Calculations on the reaction Ru(tmm)(CO)3 → Ru(CO)3* + tmm* (Ru(tmm)(CO)3 = tricarbonyl(trimethylenemethane)ruthenium) at a full inhibitor layer of 1,3-diisopropylimidazol-2-ylidene (bound by IiPr → IiPr*; 1.3 per nm²) on bare Cu(111) (1.48 nm² cell, gas at 10 Pa) with transition-state theory on rev-vdW-DF2//r2SCAN+rVV10 (remark: not checked against measurements; from a constrained structure, not a true saddle; the top may be a constrained point on the way into the layer; with estimated vibrations) yield an Arrhenius activation energy of the reaction from the adsorbed state at 250 °C of 1.53 eV, a lg(k/s⁻¹) for the reaction starting from the adsorbed state, 250 °C of -2.7, a log k$_b$ (base 10, backward reaction, s⁻¹) at 250 °C of 0.1 and a log10 of the reactive sticking probability at 250 °C of -17.8.
With transition-state theory on optB88-vdW//r2SCAN+rVV10, we obtain for the reaction Ru(tmm)(CO)3 → Ru(tmm)(CO)2* + CO (Ru(tmm)(CO)3 = tricarbonyl(trimethylenemethane)ruthenium) at a full inhibitor layer of aniline (bound by aniline → aniline*; 3.3 per nm²) on a-HfO$_2$ with 6.7 F/nm² (surface cell area 1.19 nm², p = 10 Pa) (remark: not checked against measurements; from a constrained structure, not a true saddle; one patch of a glass that a learned potential made; the slab has a lower form; with estimated vibrations) an Arrhenius activation energy of the reaction from the adsorbed state at 250 °C of 2.48 eV, a lg(k/s⁻¹) for the reaction starting from the adsorbed state, 250 °C of -11.2, a log k$_b$ (base 10, backward reaction, s⁻¹) at 250 °C of 7.2 and a log10 of the reactive sticking probability at 250 °C of -22.4.
Calculations on the reaction Hf(MeCp)2Me2 → C14H19Hf* + H* (by C-H scission; Hf(MeCp)2Me2 = dimethylbis(methylcyclopentadienyl)hafnium) at a full inhibitor layer of aniline (bound by aniline → C6H6N* + ½ H2; 1.9 per nm²) on bare Ru(0001) surface (surface cell area 1.57 nm², p = 10 Pa) with transition-state theory on optB88-vdW//r2SCAN+rVV10 (remark: not checked against measurements; with estimated vibrations) yield an Arrhenius activation energy of the reaction from the adsorbed state at 250 °C of 0.26 eV, a lg(k/s⁻¹) for the reaction starting from the adsorbed state, 250 °C of 8.7, a log k$_b$ (base 10, backward reaction, s⁻¹) at 250 °C of 6.9 and a log10 of the reactive sticking probability at 250 °C of -0.3.
With transition-state theory on optB88-vdW//r2SCAN+rVV10, we obtain for the reaction Hf(NMe2)4 → C8H23HfN4* + H* (by C-H scission; Hf(NMe2)4 = tetrakis(dimethylamido)hafnium) at a full inhibitor layer of phenol (bound by phenol → C6H5O* + ½ H2; 2.7 per nm²) on bare W(110) surface (surface cell area 1.48 nm², p = 10 Pa) (remark: not checked against measurements; with estimated vibrations) an Arrhenius activation energy of the reaction from the adsorbed state at 250 °C of 0.67 eV, a lg(k/s⁻¹) for the reaction starting from the adsorbed state, 250 °C of 2.0 and a log10 of the reactive sticking probability at 250 °C of -6.7.
With transition-state theory on rev-vdW-DF2//r2SCAN+rVV10, we obtain for the reaction MoCl5 → MoCl4* + Cl* at a full inhibitor layer of 1,3-diisopropylimidazol-2-ylidene (bound by IiPr → C9H15N2* + ½ H2; 1.7 per nm²), less one molecule per cell, on pristine TiN(100) (surface cell area 1.78 nm², p = 10 Pa) (remark: not checked against measurements; its electronic state is in doubt; with estimated vibrations) an Arrhenius activation energy of the reaction from the adsorbed state at 400 °C of 0.87 eV, a lg(k/s⁻¹) for the reaction starting from the adsorbed state, 400 °C of 6.7, a log k$_b$ (base 10, backward reaction, s⁻¹) at 400 °C of 5.6 and a log10 of the gross forward rate per site in s⁻¹ at 400 °C, not corrected for the reverse reaction of 4.1.
With transition-state theory on optB88-vdW//r2SCAN+rVV10, we obtain for the reaction O-H* + Cu(dmap)2 → O-Cu(dmap)* + Hdmap (Cu(dmap)2 = bis(1-dimethylamino-2-propoxo)copper) at a full inhibitor layer of (dimethylamino)trimethylsilane (bound by SiMe3(NMe2) + H* → SiC3H9* + C2H7N; 2.8 per nm²), less one molecule per cell, on amorphous SiO$_2$ surface bearing 4.1 OH groups per nm² (surface cell area 1.45 nm², p = 10 Pa) (remark: not checked against measurements; an unconfirmed saddle; one patch of a glass that a learned potential made; the slab has a lower form; with estimated vibrations) an Arrhenius activation energy of the reaction from the adsorbed state at 250 °C of 0.94 eV, a lg(k/s⁻¹) for the reaction starting from the adsorbed state, 250 °C of 2.8 and a log10 of the reactive sticking probability at 250 °C of -3.6.